Task: estimate the rev-vdW-DF2 result for the reaction CHCHCHC(CH)CHC* → CCHCHC(CH)CHC* + H* on Rh(111).
Answer: C-H distance in the transition state (breaking bond) 1.59 Å, magnitude of the transition state's imaginary frequency (rigid slab) 802 cm-1, net Bader charge on the adsorbate in the transition state -0.79 e and zero-point correction to the forward barrier -0.14 eV